Relaxed structures from a DFT study of Ge substituting for Cu at the Σ5 (210)[001] symmetric tilt grain boundary in fcc Cu; one Ge atom per 0.14 nm² of boundary, pulled along its normal at 0 K with the lateral lattice held, 30-site bicrystal 3.6 Å across at its narrowest with boundaries 12 Å apart

They can include metastable forms, forms that only their symmetry keeps from distorting, and reference structures, such as a clean host or a free molecule. Many lattices were held, and may come from another functional. Learned potentials proposed many of the starting structures, and made any amorphous part.

A periodic cell (28 Cu and 2 Ge atoms), relaxed in r2SCAN with the lattice held, which leaves a tensile stress of 11.3 GPa along z:
30
Lattice="3.5828 0 0 -1.7914 4.0057 0 0 0 29.1874" pbc="T T T"
Cu 0.9 1.063 0.832
Cu 0.901 3.489 1.785
Cu 2.693 1.899 2.533
Cu 0.901 0.323 3.375
Cu 0.902 2.738 4.263
Cu 2.693 1.158 5.105
Cu -0.89 3.585 5.944
Cu 0.901 1.998 6.793
Cu 2.692 0.411 7.66
Cu -0.89 2.833 8.493
Cu 0.901 1.258 9.343
Cu 0.899 3.679 10.185
Cu -0.892 2.086 11.087
Cu 0.897 0.491 11.9
Ge 0.895 2.914 12.835
Cu 0.896 2.94 15.426
Cu 0.895 0.514 16.378
Cu -0.897 2.104 17.126
Cu 0.895 3.68 17.968
Cu 0.894 1.265 18.856
Cu -0.897 2.845 19.698
Cu 2.687 0.418 20.538
Cu 0.896 2.005 21.387
Cu -0.896 3.591 22.253
Cu 2.687 1.169 23.087
Cu 0.896 2.744 23.937
Cu 0.897 0.323 24.778
Cu 2.689 1.916 25.681
Cu 0.9 3.511 26.493
Ge 0.902 1.088 27.429

A periodic cell (28 Cu and 2 Ge atoms), relaxed in RPBE with the lattice held, which leaves a tensile stress of 8.4 GPa along z:
30
Lattice="3.6801 0 0 -1.84 4.1144 0 0 0 29.9797" pbc="T T T"
Cu 0.92 1.109 0.855
Cu 0.922 3.6 1.848
Cu 2.762 1.964 2.605
Cu 0.921 0.346 3.471
Cu 0.922 2.822 4.382
Cu 2.763 1.197 5.243
Cu -0.918 3.688 6.104
Cu 0.922 2.055 6.973
Cu 2.762 0.423 7.86
Cu -0.917 2.907 8.714
Cu 0.922 1.286 9.583
Cu 0.921 3.768 10.443
Cu -0.919 2.126 11.376
Cu 0.918 0.485 12.197
Ge 0.918 2.976 13.153
Cu 0.914 3.002 15.847
Cu 0.912 0.509 16.839
Cu -0.929 2.146 17.596
Cu 0.912 3.765 18.462
Cu 0.911 1.288 19.373
Cu -0.929 2.914 20.234
Cu 2.751 0.423 21.095
Cu 0.912 2.056 21.964
Cu -0.929 3.688 22.851
Cu 2.751 1.204 23.705
Cu 0.912 2.825 24.575
Cu 0.913 0.344 25.435
Cu 2.753 1.985 26.367
Cu 0.915 3.627 27.188
Ge 0.915 1.137 28.146
